Calculations on Ru(tmm)(CO)3 adsorbed on Al-terminated RuAl(100) precovered with 3.1 CH3CH(CH2)CH3 per nm² (1.61 nm² cell, tmm: trimethylenemethane) with rev-vdW-DF2 yield a minimum adsorbate–surface C–Al distance of 2.04 angstrom, a minimum adsorbate–surface O–Al distance of 1.93 angstrom, a largest Ru-C bond length inside the adsorbate of 2.37 angstrom, a max. C-C bond length (adsorbate) of 1.48 angstrom and a largest C-O bond length inside the adsorbate of 1.26 angstrom.
Calculations on CHNH adsorbed on Al/Cu-terminated η2-CuAl(001) (axes b < c < a) with rev-vdW-DF2 yield a minimum adsorbate–surface C–Al distance of 2.02 angstrom, a minimum adsorbate–surface N–Al distance of 1.96 angstrom, an intra-adsorbate C–H bond length of 1.10 angstrom, an intra-adsorbate C–N bond length of 1.31 angstrom and an intra-adsorbate N–H bond length of 1.03 angstrom.
Calculations on atomic C adsorbed on Al/Cu-terminated θ-CuAl2(101) with rev-vdW-DF2 (remark: the surface itself rearranges) yield a minimum adsorbate–surface C–Al distance of 2.00 angstrom and a minimum adsorbate–surface C–Cu distance of 2.33 angstrom.